Computed values

When Re$_{18}$SeN$_{5}$ (R3) (well-separated dopants) is calculated with PET-MAD-S 1.6 (machine-learned potential), the interaction energy of the pair (negative for attraction) is -0.046 eV. When an atomically thin sheet of BC$_{15}$ (pair in the close arrangement) is calculated with WC (remark: doubtful: it includes the strain energy of another functional's geometry), the interaction energy of the pair (negative for attraction) is 0.876 eV.